DFT results

formula  case  method  remark  IR intensity loss per cell (equivalent single line of the same peak height) [km/mol]
hydroxylated α-cristobalite SiO₂(101) (single silanols, 4.9 OH/nm²)  loss peak (mostly the O-H stretch of hydrogen-bonded OH bonded to Si; the higher in wavenumber of 2 such) in the infrared difference spectrum (after less before, reacting groups only, field normal to the surface, 20 cm-1 line width) of the step Hf-O-H* + AlMe3 → Hf-O-AlMe2* + CH4 (earlier: HfCl4 binds at O-H and loses Cl as HCl, then H2O replaces the grafted group's Cl with OH, releasing HCl (three times)), simulation cell of 1.6 nm²  r2SCAN+rVV10  not checked against measurements; the product may have lower forms  380